Calculated properties

Q: What does HSE06, with r2SCAN's spin-orbit correction give for In3As2P [P3m1] (wavelength: 850, thickness: 1500, diameter: 30, bias: 3, gap: HSE06, bands: hse06)?
A: The computed energy gap of the photodiode's absorbing layer is 0.58 eV.